First-principles data

AgLi5AlSn (R3m, no. 160)
functional: PW91
density of states within about 0.4 eV of the Fermi level: 0.322 states/eV per atom

HfZr4Ti2N7 (Cm, no. 8), C_N (next to 1 Hf, 2 Ti and 3 Zr), with 14.3% carbon
functional: DFT (PBEsol)
density of states within about 0.4 eV of the Fermi level: 0.339 states/eV per atom

Li2ZnSi3 (Cm, no. 8), V_Li^0 (10-fold site), cell size N_atoms = 24
functional: PW91
density of states within about 0.4 eV of the Fermi level: 0.163 states/eV per atom

L12 Fe3Ni (Pm-3m, no. 221)
functional: rev-vdW-DF2
density of states within about 0.4 eV of the Fermi level: 1.470 states/eV per atom
spin polarisation near the Fermi level: 17.07 %
largest spin moment on one atom: 1.706 μB

TiNbAl6 (Cmmm, no. 65)
functional: revPBE
density of states within about 0.4 eV of the Fermi level: 0.330 states/eV per atom

Ti3AlC2 (P63/mmc), Si substituting for C, 1 in 16
functional: DFT (PBE)
density of states within about 0.4 eV of the Fermi level: 0.350 states/eV per atom

CSi7 (P1, no. 1), C_Si^0 (site 7 of 7), (001) biaxial strain ε = -0.75% (indexed on the ordered crystal's axes), 32 atoms per cell
functional: GFN1-xTB (tight binding)
density of states within about 0.4 eV of the Fermi level: 0.093 states/eV per atom

WSiC2 (P3m1, no. 156), Li_i^0, cell size N_atoms = 32
functional: DFT (PBEsol)
density of states within about 0.4 eV of the Fermi level: 0.324 states/eV per atom

SiSn (R3m, no. 160), Sb_Sn (site 4 of 5), with 20% antimony
functional: r2SCAN meta-GGA
remark: doubtful
density of states within about 0.4 eV of the Fermi level: 0.322 states/eV per atom

SnGeTe2Se2, 2D form
functional: MS2
density of states within about 0.4 eV of the Fermi level: 0.355 states/eV per atom

TiMoN2 (P3m1), V substituting for Mo (site 2 of 2), 1 in 8
functional: LAK
density of states within about 0.4 eV of the Fermi level: 0.505 states/eV per atom

In6As2SbP3 (Cm, no. 8)
functional: DFT (PBE)
density of states within about 0.4 eV of the Fermi level: 0.431 states/eV per atom

C15 HfZn2 (Fd-3m, no. 227), Ta_Hf, with 6.25% tantalum
functional: DFT (PBEsol)
density of states within about 0.4 eV of the Fermi level: 0.896 states/eV per atom

Cu (Fm-3m, no. 225)
functional: DFT (PBEsol)
density of states within about 0.4 eV of the Fermi level: 0.328 states/eV per atom
Drude plasma energy (mean over directions): 9.081 eV
resistivity times mean free path, ρλ (mean over directions): 6.556 10⁻¹⁶ Ω m²
experiment: plasma energy 9.3 eV (optical constants)

CoAgCu2 (P3m1), Fe substituting for Co, 11.1% Fe
functional: DFT (PBEsol)
density of states within about 0.4 eV of the Fermi level: 0.681 states/eV per atom
spin polarisation near the Fermi level: -54.46 %
net spin moment of the cell: 15.23 μB
largest spin moment on one atom: 2.770 μB

NbWS4, 2D form
functional: DFT-LDA
density of states within about 0.4 eV of the Fermi level: 0.441 states/eV per atom

NbSiC2 (P3m1), Y substituting for Nb (site 3 of 3), 1 in 9
functional: DFT-LDA
density of states within about 0.4 eV of the Fermi level: 0.353 states/eV per atom

WMo3Se3Te5 (Pm, no. 6)
functional: DFT (PBE)
density of states within about 0.4 eV of the Fermi level: 0.324 states/eV per atom

K2TiWO6 (Amm2, no. 38)
functional: DFT (PBEsol)
remark: doubtful: the average over energy may be far from the value at the Fermi level itself, and can even change the other way
density of states within about 0.4 eV of the Fermi level: 0.043 states/eV per atom

Pd3Cu (I4/mmm)
functional: DFT (PBEsol)
remark: doubtful
density of states within about 0.4 eV of the Fermi level: 1.047 states/eV per atom

C15 ZrMo2, V_Mo^0, cell size N_atoms = 24
functional: DFT-LDA
density of states within about 0.4 eV of the Fermi level: 0.876 states/eV per atom

orthorhombic NiGe(010) slab, 3.4-Å-thick slab
functional: WC
density of states within about 0.4 eV of the Fermi level: 0.711 states/eV per atom

VSe2 (P-3m1, no. 164), Vac_V^0, +1.5% biaxial strain in the (0001) plane, 24-atom supercell
functional: PBE+D3(BJ)
density of states within about 0.4 eV of the Fermi level: 0.651 states/eV per atom
spin polarisation near the Fermi level: 5.97 %
net spin moment of the cell: 2.428 μB
largest spin moment on one atom: 0.593 μB

TaNbC2 (Pmm2, no. 25)
functional: DFT (PBE)
density of states within about 0.4 eV of the Fermi level: 0.762 states/eV per atom